With HSE06, we obtain for Hg1 Pt3 S4 (P2_1/c) (carriers: electrons) an electron mass in HSE06, in the lightest direction of 0.44 mₑ, an electron mass in HSE06, in the heaviest direction of 1.10 mₑ, an assured density-of-states mass of the electrons in HSE06 of 1.43 mₑ, a complexity factor of the electrons in HSE06 of 3.7, an assured complexity factor of the electrons in HSE06 of 3.4 and a least vertical distance from the electrons' band to the next, near its edge, in HSE06 of 0.04 eV.
With HSE06, we obtain for In11 N12 Y1 (Cm) (carriers: electrons) an electron mass in HSE06, in the lightest direction of 0.12 mₑ, an electron mass in HSE06, in the heaviest direction of 0.12 mₑ, an assured density-of-states mass of the electrons in HSE06 of 0.11 mₑ, a complexity factor of the electrons in HSE06 of 0.9, an assured complexity factor of the electrons in HSE06 of 0.9 and a least vertical distance from the electrons' band to the next, near its edge, in HSE06 of 3 eV.
Calculations on Ag3 Ge5 P6 (I-43m) (carriers: electrons) with HSE06 yield an electron mass in HSE06, in the lightest direction of 0.22 mₑ, an electron mass in HSE06, in the heaviest direction of 0.22 mₑ, an assured density-of-states mass of the electrons in HSE06 of 0.70 mₑ, a complexity factor of the electrons in HSE06 of 5.6, an assured complexity factor of the electrons in HSE06 of 5.6 and a least vertical distance from the electrons' band to the next, near its edge, in HSE06 of 0.36 eV.
With HSE06, we obtain for Ca2GeTeO7 (Imma) (carriers: both) an electron mass in HSE06, in the lightest direction of 0.33 mₑ, an electron mass in HSE06, in the heaviest direction of 0.42 mₑ, an assured density-of-states mass of the electrons in HSE06 of 0.35 mₑ, a complexity factor of the electrons in HSE06 of 1, an assured complexity factor of the electrons in HSE06 of 1 and a least vertical distance from the electrons' band to the next, near its edge, in HSE06 of 2.6 eV.